second TS in the aqueous Zr-O bond-breaking reaction between HCl and the Zr(OH)2F-OZr(OH)3 cluster model of ZrO2, 3 further explicit waters, etchant at 1 mol/L, its parts already together, a path on which the metal first binds the new group; at this point: Zr-O breaks
functional: B3LYP-D4/C-PCM
Zr(central)–O(leaving) bond length: 3.283 angstrom
magnitude of the imaginary wavenumber: 84 cm⁻¹

gadolinium-doped wurtzite GaN (16.7% of cation sites), (0001) growth plane, +3% biaxial strain, disorder represented by a single quasi-random Ga40Gd8N48 supercell
functional: DFT-LDA
remark: the same calculation in r2SCAN+rVV10 missed its lab check
high-frequency dielectric constant perpendicular to the c axis: 6.50
ε_∞,∥: 6.46

monoclinic hafnia in No. 14, pair made of the nitrogen interstitial and the hydrogen interstitial, charge +1, spin 1/2, about C1 symmetry, nucleus: Hf with 7 O at 2.03 to 2.30 Å and 1 N at 2.86 Å, 2.86 Å from the atom with the most spin
functional: PBEsol on HSE06 geometries
remark: this charge is never the stable one
atomic spin population (Voronoi partitioning): 0.007 electrons

amorphous Si3N4 surface with 4.3 NH2 nm⁻² and 4.3 NH nm⁻², reaction N-H* + SiMe2(tBu)(NMe2) → N-SiMe2(tBu)* + HNMe2 (SiMe2(tBu)(NMe2) = (tert-butyl)(dimethylamino)dimethylsilane), 1.16 nm² supercell
functional: rev-vdW-DF2//r²SCAN+rVV10
remark: not checked against measurements; its edge-sharing tetrahedra may be unusually reactive; one patch of a glass that a learned potential made; the slab has a lower form
reaction energy to the adsorbed products, relative to the separated reactants: -0.78 eV
reaction energy between isolated reactants and isolated products: -0.49 eV
desorption energy E_des of the gas-phase product: 0.29 eV